Computed values

| formula | symmetry | system | method | remark | result |
|---|---|---|---|---|---|
| monoclinic AlGaIn3Sb5 | Cm, #8 | - | TM | doubtful: the cell isn't fully relaxed | ΔHf -0.03 eV per atom |
| BaPtInSn2 | Imm2 | +1.6% biaxial strain in the (001) plane | PBEsol | - | near-Fermi-level density of states (DOS, window half-width ≈ 0.2 eV) 0.418 states/eV per atom; energy relative to the unstrained structure 3.776 meV per atom; average in-plane stress (tensile positive) 1.391 GPa |
| orthorhombic O4RuV | Cmmm, #65 | constrained to the TaRuO4 lattice | PBEsol | - | magnetic moment per atom 0.05 Bohr magnetons per atom |
| VWTiRu | F-43m | - | RPA@r2SCAN | - | ΔHf -0.10 eV per atom |